Computed values

| formula | space group | method | me* [mₑ] |
|---|---|---|---|
| ordered Cs0.5Rb0.5HI2 | I422, tetragonal | r2SCAN | 0.70 |
| SrPb3O4 | Pm, monoclinic | rVV10 | 0.30 |
| LuAlSi2O7 | C2, monoclinic | AM05 | 0.46 |
| Ca6SnSe2S6 | Fm-3m, cubic | rev-vdW-DF2 | 0.31 |